First-principles data

gaseous RuCpCl (name: chloro(cyclopentadienyl)ruthenium) was studied in binary-encounter-Bethe (BEB) theory on G0W0 levels//ωB97X-D3(BJ) (remark: not checked against measurements), where its total electron ionization cross section at 70 eV equals 22.0 Å², its total electron ionization cross section at 100 eV equals 21.2 Å², its total electron ionization cross section at 200 eV equals 16.8 Å², its total electron ionization cross section at 500 eV equals 9.82 Å² and its total electron ionization cross section at 1000 eV equals 5.94 Å². the step Si<sub>3</sub>H<sub>8</sub>* + Cl* → SiH<sub>3</sub>SiH<sub>2</sub>SiH<sub>2</sub>* + HCl* on Si-terminated NiSi<sub>2</sub>(111) at a pre-existing Cl coverage of 8.7 per nm² (slab cell with a surface area of 1.15 nm²) was studied in RPBE//rev-vdW-DF2 (remark: not checked against measurements; the surface itself rearranges; the layer rearranges into a higher form than its reference, and a lower one may exist), where its energy change of the surface reaction, each species adsorbed on its own equals 0.89 eV.